First-principles data

Q: What does r2SCAN give for hexagonal Ga2S3 [P61]?
A: The mass per unit volume is 3.56 g/cm³, the E_compound − E_competing phases is -32 meV/atom and the cohesive energy (E_coh) is 3.70 eV per atom.
When Ga2S3 (Cc) is measured, the cohesive energy is 3.92 eV per atom (heats of formation). When Ga2S3 (α) is measured, the density is 3.65 g/cm³.

Task: estimate the r2SCAN result for Cu2 Ge1 O4 Zn1 [P2/c].
Answer: mass per unit volume 6.19 g/cm³, E_compound − E_competing phases 20 meV/atom and cohesive energy (E_coh) 4.34 eV per atom